DFT results

[PBEsol+D3] delafossite CuInO2, [0001]–[11-20] shear strain: +3.38% (remark: doubtful: the gap is so narrow that the bands may be inverted): direction-averaged hole mass mh (harmonic mean) = 3.334 m₀
[LDA] LiGeN [Pnma]: theoretical minimum direct band gap = 2.327 eV
[HSE06+D3] COS [R3m], at 1 gigapascals: a = 6.013 Å, c = 5.739 Å, mass density = 1.665 g/cm³, mean nearest-neighbour distance = 1.289 Å, minimum first-shell coordination distance d_min of O = 1.161 Å, maximum first-shell bond length around oxygen = 1.161 Å; vs lab value: COS (F0_2, R3m) at ambient pressure: a = 6.21, c = 5.87 Å (below 135 K)
[PET-MAD-S 1.6+D3(BJ) (machine-learned potential)] MgCd6Te7 [R3m]: single-crystal elastic constant C44 = 9.50 GPa, VRH Poisson's ratio = 0.373, longitudinal sound velocity vl (polycrystalline) = 3.130 km/s, vt (polycrystal) = 1.408 km/s, Debye temperature from elastic constants = 145.5 K